Simulation summary

Crystal; Space group; Method; Calculated gap between filled and empty levels [eV]
TiSnS3Se; P3m1, No. 156; r2SCAN+D3(BJ); 0.120